DFT results

Calculations on rhombohedral BaCo12B6 in R-3m, rhombohedral with r2SCAN yield a ρ of 7.76 g/cc, a decomposition energy (negative if stable) of 53 meV/atom, a cohesive energy per atom of 5.18 eV atom⁻¹ and an electronic DOS g(EF) of 0.45 per eV per atom. With r2SCAN, we obtain for tetragonal KCuMgS2 in I-4m2, tetragonal a ρ of 3.00 g/cc, a decomposition energy (negative if stable) of 14 meV/atom and a cohesive energy per atom of 3.66 eV atom⁻¹. Calculations on Mn3Ga4Si3N10 in C2 with r2SCAN yield a ρ of 5.10 g/cc, a decomposition energy (negative if stable) of 35 meV/atom and a cohesive energy per atom of 5.00 eV atom⁻¹. With r2SCAN, we obtain for Au(BF4)F in P4/n a ρ of 5.50 g/cc, a decomposition energy (negative if stable) of 28 meV/atom and a cohesive energy per atom of 4.12 eV atom⁻¹. Calculations on hexagonal K3Na3TcAs3O in P6_3mc, hexagonal with r2SCAN yield a ρ of 2.99 g/cc and a cohesive energy per atom of 2.79 eV atom⁻¹. With r2SCAN+U, we obtain for WMoF6 in P21/c a ρ of 5.75 g/cc. Calculations on monoclinic K6Fe2O5 in Cm, monoclinic with r2SCAN yield a ρ of 2.75 g/cc and a cohesive energy per atom of 3.66 eV atom⁻¹. With r2SCAN+U, we obtain for rhombohedral La2NiRuO6 in R-3, rhombohedral a ρ of 7.25 g/cc and a decomposition energy (negative if stable) of 9 meV/atom. With r2SCAN, we obtain for Co2FeSe4 in C2/m a ρ of 6.66 g/cc, a decomposition energy (negative if stable) of 56 meV/atom, a cohesive energy per atom of 3.76 eV atom⁻¹ and an electronic DOS g(EF) of 0.18 per eV per atom. With PBE, we obtain for cubic Li3Ge in Fm-3m, cubic a ρ of 2.58 g/cc, a decomposition energy (negative if stable) of 20 meV/atom, a cohesive energy per atom of 2.47 eV atom⁻¹ and an electronic DOS g(EF) of 0.33 per eV per atom. Calculations on rhombohedral Li2Rh2Be15 in R-3m, rhombohedral with PBE yield a ρ of 3.16 g/cc, a decomposition energy (negative if stable) of 175 meV/atom, a cohesive energy per atom of 3.79 eV atom⁻¹ and an electronic DOS g(EF) of 0.26 per eV per atom. With PBE, we obtain for SrRu4Rh2As4 in Amm2 a ρ of 9.44 g/cc, a decomposition energy (negative if stable) of 30 meV/atom, a cohesive energy per atom of 5.17 eV atom⁻¹ and an electronic DOS g(EF) of 0.56 per eV per atom.